Computed values

bare Si(001)(2×1) in a four-dimer periodic model, reaction SiH2Cl2(g) → SiH2Cl* + Cl* (dissociative adsorption; the two halves go to facing atoms of two dimer rows) at whichever two nearby dimer atoms give the lowest path (bare Si and bare Si), periodic surface cell, 1.18 nm² by HSE06-D3(BJ)//r2SCAN+rVV10 (remark: not checked against measurements) => energy of adsorption before reaction, with negative values for bound states -0.59 eV, ΔE_rxn from the separated reactants to the product, at the most favourable site found -2.54 eV